First-principles data

Within PBEsol+DMFT, MnS2 (space group R-3m) (+3.6% biaxial strain in the (0001) plane, other dimensions held) is found to have a largest lasting moment of a d shell in the paramagnet of 3.249 μB and a largest instantaneous moment of a d shell of 3.471 μB.
Within GGA-PBEsol, rhombohedral CdMg6S7 (space group R3m, no. 160) is found to have a formation energy of -1.31 eV/atom.
tetragonal ordered Cs0.5Rb0.5LiS (space group P4mm, no. 99) was studied in r2SCAN+D3(BJ)-ATM, where its formation energy equals -1.46 eV/atom.
Within optB88-vdW, tetragonal IrNb2Pt5 (space group I4/mmm, no. 139) (-3% [100] uniaxial strain, lateral dimensions fixed) is found to have a calculated band gap of 0.00 eV.